DFT results

Q: What does PET-OMAD-S (machine-learned potential) give for orthorhombic Ta3Ga (Pmmn, orthorhombic)?
A: The lowest zone-center optical phonon frequency (negative if imaginary) is -35.23 cm-1.

Task: estimate the HSE result for rhombohedral Ga4AlPAs4 (R3m, rhombohedral).
Answer: lowest zone-center optical phonon frequency (negative if imaginary) 48.85 cm-1